Ge9Si5 (Cm), neutral Ge-on-Si antisite (site 2 of 5), 42-atom cell, Ge-rich; r2SCAN meta-GGA (remark: doubtful: it includes the strain energy of another functional's geometry); E_f: 0.04 eV
orthorhombic VTa2NbC4 (Pmm2), neutral antisite niobium on the carbon sublattice (site 4 of 4), 32-atom simulation cell, with respect to the elemental phases; rev-vdW-DF2 (remark: doubtful: it includes the strain energy of another functional's geometry); E_f: 4.79 eV
rhombohedral BaHfSbBi (R3m), (11-20) facet, 8.8 Å thick film; DFT (PBE) (remark: doubtful: the gap is so narrow that the bands may be crossed or inverted); calculated band-gap energy: 0.10 eV
FePtNi6 (Fm-3m), Ag substituting for Pt, 1 in 4; MACE-MPA-0 (machine-learned potential); ΔE_sub: 1.54 eV
Na2NbSbO6 (R3); MACE-MPA-0 (machine-learned potential); formation energy: -2.15 eV per atom
trigonal CdGa2 (P-3m1), substitutional aluminum on the gallium site, site fraction 1/18; vdW-DF (remark: doubtful); mean density of states in a window of roughly ±0.4 eV centred on EF: 0.348 states/eV per atom
HfGeTi2O8 (I-4m2); SevenNet-l3i5 (machine-learned potential); mean atomic volume: 11.8 Å³ per atom
TiGeSi (C2/c), (001) surface, 4.3 Å film; WC; calculated band-gap energy: 0.00 eV
triclinic Bi2Sb2Se3Te3 (P1), neutral selenium vacancy defect (next to 2 Bi and 4 Sb), 30-atom host supercell; HSE06 hybrid DFT; calculated width of the largest electronic gap close to EF: 0.680 eV; calculated occupied-unoccupied gap: 0.680 eV
orthorhombic LuYNi2In (Amm2), (0 1 0) facet, 7.7 Å thick film; DFT (PBEsol); average distance from each atom to its closest neighbor: 2.561 Å; film thickness (nucleus to nucleus): 5.887 Å; smallest interatomic separation: 2.392 Å
rhombohedral MgSnN2 (R3m), substitutional oxygen on the nitrogen site (next to 3 Mg and 1 Sn), site fraction 1/14; r2SCAN meta-GGA; a: 3.421 Å; c-axis lattice parameter: 16.75 Å; average distance from the dopant site to its 4 nearest neighbors: 2.094 Å; per-atom volume change ΔV/V0: 0.661 %
trigonal Mg2STe (P3m1); PET-MAD-S 1.6 (machine-learned potential); formation energy: -1.32 eV per atom